Calculated properties

methylated a-SiO₂ slab modeling SiOCH, bearing 2.8 Si-CH₃ groups and 1.4 OH groups per nm², reaction O-H* + Ge2H6 → O-GeH3* + GeH4, 1.45 nm² cell, gas at 10 Pa by transition-state theory on HSE06-D3(BJ)//r²SCAN+rVV10 (remark: r2SCAN+rVV10 missed its lab check on sticking probabilities; one patch of a glass that a learned potential made; the slab may have a lower form; with estimated vibrations) → log10 of the rate constant of the reaction from the adsorbed state in s⁻¹ (250 °C) -7.9
Gd-doped tetragonal (P42/nmc) Hf₀.₅Zr₀.₅O₂ with Gd on 6.25% of cation sites and compensating vacancies on 1.56% of O sites, clamped to the polar phase's (111) plane at -1% biaxial strain, in its own lowest orientation, one quasi-random Hf15Zr15Gd2O63 cell by r²SCAN+rVV10 → effective coordination number of O 3.4, mean bond length of O 2.152 Å
regular Si–Si bond near the Si(001)/Si₄O₅N₂ interface, 1.0 Å into the Si from interface 1, total charge 0, reaction: among the atoms of Si-Si + HCl, a step that breaks Si-Si and Cl-H and forms Si-H, Si-Cl and Si-H by HISS (remark: one path at one site in one model; a more direct path may be much lower; not checked against measurements) → forward barrier 1.29 eV, reverse barrier 0.98 eV
gas-phase dissociative electron attachment e⁻ + In(NMe2)2 → In(NMe2) + NMe2⁻ by r²SCAN-D4//ωB97X-D3(BJ) (remark: not checked against measurements) → thermochemical threshold energy at 0 K 0.26 eV
MoF₆(a) + BH₂(a) → MoF₅(a) + BH₂F(a) on a Mo(110) surface by rev-vdW-DF2 (remark: this method missed its lab check; an adsorbed state has a lower form, perhaps behind a barrier; the path may rise further; a lower minimum lies just before the saddle; only an estimate, as no saddle converged; further bonds break past the saddle) → activation barrier from the separately adsorbed reactants 0.20 eV
Co in Fm-3m, F migration by the interstitial mechanism, ferromagnetic, at the highest saddle for diffusion in three dimensions, F next to 7 Co by RPBE → shortest F-Co distance 1.92 Å, distance of F from the nearest ideal Co site 1.47 Å, length of F's hop 1.54 Å
gas-phase reaction SiBr(CH3)3 → Si(CH2)(CH3)2 + HBr by ωB97M-V//PBE0-D3(BJ) (remark: this method missed its lab check on main-group barriers; the saddle lies below the separated products) → activation enthalpy at 298 K (one step) 302.5 kJ/mol
Mo₃Al in #223, Mo_Al by r2SCAN → relaxation volume (128-site supercell) 3.9 Å³, Bader charge of the antisite Mo atom -0.06 e
reaction Ru(cymene)(chd)(g) + (CH3)3CNH2(g) → Ru(s) + C6H6(g) + 13/2 C2H4(g) + HCN(g), chd: 1,3-cyclohexadiene, cymene: p-cymene by optB88-vdW//rev-vdW-DF2 (remark: this method missed its lab check, putting depositions too far uphill) → electronic reaction energy 5.99 eV, reaction free energy with each gas at 1 bar (200 °C) 0.21 eV, reaction free energy with each gas at 1 bar (300 °C) -0.87 eV, reaction free energy with each gas at 1 bar (400 °C) -1.93 eV
amorphous Si₃N₄ with surface densities of 4.3 NH₂ and 4.3 NH per nm², HfCl4 adsorbed on a full inhibitor layer of benzenethiol (bound by PhSH + NH2* → C6H5S* + NH3; 3.4 per nm²), less one molecule per cell,, 1.16 nm² cell, gas at 10 Pa by transition-state theory on ωB97M-V//r²SCAN+rVV10 (remark: not checked against measurements; one patch of a glass that a learned potential made; the slab has a lower form; with estimated vibrations) → log10 of the equilibrium fractional coverage by the intact molecule, ignoring reactions (250 °C) -0.4
Si dangling bond backed by two Si and one O near the SiO₂/Si₀.₇₅Ge₀.₂₅(001) interface, with the Si₀.₇₅Ge₀.₂₅ strained to Si, 0.7 Å into the Si0.75Ge0.25 from interface 2, total charge +1, reaction: among the atoms of Si-H + H on an anion, a step that breaks O-H and forms H-H by HSE06 (remark: one path at one site in one model; a more direct path may be much lower; the H2 is bound to the site; this method missed its lab check) → energy of the transition state relative to the neutral dangling bond alone, H2 in the gas and a hole at the valence edge of Si0.75Ge0.25 0.20 eV
Y₂O₃ (amorphous), reaction Y-O + HF → Y-F + H-O of one molecule with one Y-O bond, at one 2.32 Å bond picked for a low transition state, with the attacked Y bonded to 6 O, and the leaving O to 3 Y at angles of 96° and 131° to the bond by r²SCAN+rVV10 (remark: a learned potential made the glass; the molecule falls apart with no barrier) → calculated gap of the cell at Γ (in the product) 4.28 eV
scission of surface-bound CH₃N(C)CH into surface-bound CH₃NCH and a carbon adatom on Rh(111) by optB88-vdW//rev-vdW-DF2 (remark: the same calculation in rev-vdW-DF2 missed its lab check) → activation barrier from the adsorbed reactant 0.81 eV
OH-terminated amorphous InGaZnO₄ (6.9 OH nm⁻²), C atom (in C6H17N2OZr; bonded to 2 H, N and C; one of 2 alike) of the adsorbed product of the step O-Zr(NEtMe)3* + H2O → O-Zr(NEtMe)2(OH)* + HNEtMe (earlier: Zr(NEtMe)4 binds at O-H and loses NEtMe as HNEtMe), coverage 0.86 per nm² by HSE06 ΔSCF on r²SCAN+rVV10 geometries (remark: not checked against measurements; one small patch, and a learned potential made the glass; the surface is metastable, as it has a lower form; the product may have lower forms) → core-level C 1s binding-energy shift (relative to C bonded to 2 H, N and C in gaseous Zr(NEtMe)4) -0.23 eV
the gas-phase dissociative electron attachment e⁻ + Al(O)H → AlH + O⁻ by ωB97M-V//ωB97X-D3(BJ) (remark: not checked against measurements) → thermochemical threshold energy at 0 K 3.62 eV
reaction CHC* → CH* + C* on N-terminated ε-TaN(10-11) by optB88-vdW//rev-vdW-DF2 (remark: not checked against measurements) → reaction energy (each species adsorbed separately) 0.01 eV